Simulation summary

At the DFT (PBE) level, the Mg5CdO6(100) surface (space group No. 12) (film thickness 13.9 Å) shows an electron affinity of 3.4 eV.
At the DFT (PBEsol) level, the 4H-ZnS(11-20) surface (film thickness 9.5 Å) shows an electron affinity of 3.6 eV. Measurements on ZnS (zincblende, F-43m) find an electron affinity of 3.9 eV.